Calculated properties

Within r²SCAN, amorphous Zr58Hf15Sc14Ta13 oxide (remark: a learned potential made the glass) is found to have a static relative permittivity of 23.1.
amorphous 37Al2O3–43.8HfO2–19.2ZrO2 (mol%) was studied in r²SCAN (remark: a learned potential made the glass), where its static relative permittivity equals 14.4.
Within r²SCAN, amorphous 70.6SiO2–17.6Na2O–11.8ZrO2 (mol%) (remark: a learned potential made the glass) is found to have a static relative permittivity of 6.95.
amorphous 63.9Al2O3–23TiO2–13.1HfO2 (mol%) was studied in r²SCAN (remark: a learned potential made the glass), where its static relative permittivity equals 11.6.
Within r²SCAN, amorphous Si83Al9B8 oxynitride with 40% N (remark: a learned potential made the glass) is found to have a static relative permittivity of 5.74.
amorphous 59.5HfO2–17.3SiO2–8.1Al2O3–15.1ZrO2 (mol%) was studied in r²SCAN (remark: a learned potential made the glass), where its static relative permittivity equals 14.9.
Within r²SCAN, amorphous Ta59Hf18Zr18Si5 oxide (remark: a learned potential made the glass) is found to have a static relative permittivity of 17.7.
amorphous Al0.47Si0.28B0.25O1.213N0.285 was studied in r²SCAN (remark: a learned potential made the glass), where its static relative permittivity equals 6.30.
Within r²SCAN, amorphous Sn36In32Zn32 oxide (remark: a learned potential made the glass) is found to have a static relative permittivity of 15.9.
amorphous 25.8Ta2O5–30.2ZnO–28.9TiO2–15.1WO3 (mol%) was studied in r²SCAN (remark: a learned potential made the glass), where its static relative permittivity equals 18.3.
Within r²SCAN, amorphous Zn63In37 oxide (remark: a learned potential made the glass) is found to have a static relative permittivity of 13.3.
Within r²SCAN, amorphous Hf0.8Al0.2O1.267N0.422 (remark: a learned potential made the glass) is found to have a static relative permittivity of 19.7.